DFT results

| formula | space group | system | theory | remark | result |
|---|---|---|---|---|---|
| Y8ZnTe4Se3 | R-3m, #166 | neutral native tellurium interstitial, calculated in a cell of 32 atoms | TM | - | DOS near EF (about ±0.4 eV) 0.477 states/eV per atom |
| FeAl6 | Cmcm | - | MS-B86bl | - | DOS near EF (about ±0.4 eV) 0.326 states/eV per atom |
| Zr3TiVN5 | Imm2, #44 | - | MACE-MPA-0 (machine-learned potential) | not the ground state | average volume per atom 11.2 A^3/atom |
| Ba2TlPCl2(11-20) surface | P-6m2, #187 | film 8.9 angstroms in thickness | r²SCAN | - | E_vac − E_VBM 2.85 eV |
| Zr2AsN(110) surface | P4/mmm, #123 | film 5.0 angstroms in thickness | rev-vdW-DF2 | - | DOS near EF (about ±0.2 eV) 0.513 states/eV per atom |
| CoNi2Al2 | I4/mmm, #139 | - | r²SCAN | doubtful | DOS near EF (about ±0.2 eV) 0.477 states/eV per atom |
| MnFe4Al3 | P4/mmm | Cd substituting for Al (8-fold site), 1 in 12 | PBEsol+DMFT | - | highest long-lived on-site d-electron moment in the paramagnetic (PM) phase 1.579 μ_B; largest instantaneous d-shell magnetic moment 2.436 μ_B |
| Ti2RuSi2(100) surface | P4/mbm, #127 | film 12.3 angstroms in thickness | r²SCAN | - | E_vac − EF 4.35 eV |
| La3Y5S8 | R-3m, #166 | - | HSE06 | - | DOS near EF (about ±0.4 eV) 0.408 states/eV per atom |
| Sc4P3S | Cmmm, #65 | - | r²SCAN | - | average volume per atom 18.5 A^3/atom |
| Fe2PtNi4 | Cm, #8 | - | PBEsol | without LO-TO splitting | highest Γ-point phonon frequency 277 1/cm |
| WAlN2(11-20) surface | P3m1, #156 | film 7.5 angstroms in thickness | MS-PBEl | - | calculated band-gap energy 0.00 eV |
| Pt2Sn3 | P63/mmc | Ge substituting for Pt, 6.25% Ge | HSE06 | - | DOS near EF (about ±0.4 eV) 0.265 states/eV per atom |
| NbRuNiAl(110) surface | F-43m, #216 | film 4.3 angstroms in thickness | PBEsol | - | DOS near EF (about ±0.2 eV) 1.070 states/eV per atom |
| Cd2HgS3 | P3m1, #156 | - | r²SCAN | - | length of lattice vector a 4.176 Å; c lattice constant 10.21 Å; ρ_calc 5.620 g/cm³; mean nearest-neighbour distance 2.552 Å; minimum interatomic distance 2.549 Å |
| La6CO5 | C2/m | (010) surface, 16.4 Å film | HSE06 | - | E_vac − EF 2.64 eV |